Crystal; Space group; Method; Result
CoFeNiPd; Pmmm; PET-OMat-S (machine-learned potential); volume 12.3 Å³ per atom
MoReS2Se2; P-6m2; PBE+D3(BJ); formation energy -0.52 eV per atom